Computed values

| crystal | space group | theory | remark | formation energy [eV per atom] |
|---|---|---|---|---|
| monoclinic Sn3Ge4SeTe6 | Cm | r²SCAN | - | -0.14 |
| tetragonal Sr2TiRuO6 | I4/m | PBEsol | doubtful | -2.61 |
| trigonal Ti2SnMoS8 | P3m1 | PBE | doubtful: it includes the strain energy of another functional's geometry | -0.75 |
| Ba2PbWO6 | I4/m | PBE | doubtful: it includes the strain energy of another functional's geometry | -2.50 |